Simulation summary

Compound	System	Functional	Remark	Result
monoclinic HfO₂(010) slab contacted on both sides by TiN(001)	O atom (bonded to 1 Si at 1.61 Å and 1 Hf at 2.00 Å with an angle of 141°; bonded to the added Si; 4.1 Å into the monoclinic HfO2(010) from the electrode's outer plane) at Si on Hf's site (3.1 Å into the monoclinic HfO2(010) from the electrode's outer plane) in a stack	r²SCAN ΔSCF	atoms' shifts narrowly missed their lab check; one small model of the interface; the stack has a lower, rebuilt form; includes a wider rearrangement of the stack	EB(O 1s, with defect) − EB(O 1s, same atom without defect) 1.36 eV
amorphous In-Ga-Zn oxide (In:Ga:Zn = 1:4:1)	O atom (neighbours Ga at 1.91 Å (which has 4 O), Ga at 1.92 Å (5 O), Ga at 2.02 Å (5 O), Zn at 2.04 Å (3 O); 2.34 Å from the defect) at an O vacancy holding two H (charge 0; as two H on metals; the missing O was bonded to 1 In, 1 Ga and 2 Zn; nearest metals Zn at 1.9 Å, Zn at 2.0 Å, In at 2.2 Å, Ga at 2.3 Å and Ga at 3.6 Å)	HSE06 ΔSCF on r²SCAN geometries	not checked against measurements; a learned potential made the glass; includes a lasting rearrangement of the glass	O 1s core-level binding energy shift relative to the O average in the defect-free film 0.92 eV